Calculated properties

Y₂IrO₆ (P2₁/c) was studied in hybrid DFT (HSE06), where its calculated minimum vertical gap between the valence and conduction bands equals 1.85 eV and its calculated electronic band gap Eg with SOC included equals 1.74 eV. Ac2Ge2O7 (P21/c) was studied in a fit to the RPA's screening (on r²SCAN's bands), where its range-separation parameter μ equals 1.35 Å⁻¹. chalcopyrite CuBSe₂ (temperature: 900, bands: hse06, carriers: electrons, doping: 19) was studied in strained cells' levels (r²SCAN, without spin-orbit coupling), where its electron deformation potential equals 2.9 eV. HfFe₄P₁₂ (Im3̄) was studied in DFT (r2SCAN), where its shear modulus G equals 134 GPa and its tensile modulus equals 318 GPa. Within r²SCAN+rVV10, ScAlSe₃ (R3m) is found to have a magnetic moment per atom of 0.00 Bohr magnetons per atom. Within hybrid DFT (HSE06), MgGeN₂ (magnesium germanium nitride) (Pca2₁) is found to have a phonon thermal conductivity along a at 300 K from the BTE with HSE06 force constants of 50.44 W/m·K, a κ_lat along the b axis at 300 K from the phonon Boltzmann equation in HSE06 of 49.83 W/m·K, a c-axis lattice thermal conductivity at 300 K from the Boltzmann transport equation with HSE06 of 44.91 W/m·K, a HSE06 BTE mean free path Λ50 at 50% thermal conductivity accumulation at 300 K of 270.3 nm, a HSE06-BTE average κ_lat at 300 K with no isotope scattering of 52.55 W/m·K and a 4ph share of the total scattering rate of heat-carrying phonons at 300 K (HSE06 phonon BTE) of 1.6 %. Sc3ZrS4 (Pm-3m) was studied in DFT (r2SCAN), where its V/N equals 17.7 Å³ per atom. La₃Co₈ (Im3̄m) was studied in DFT (r2SCAN), where its maximum atomic magnetic moment μ_max equals 1.90 Bohr magnetons, its net magnetization equals 0.74 T, its magnitude of the spin polarisation of the Fermi-level density of states equals 47 % and its FM stabilisation energy against the most favourable competing order equals 49 meV per magnetic atom.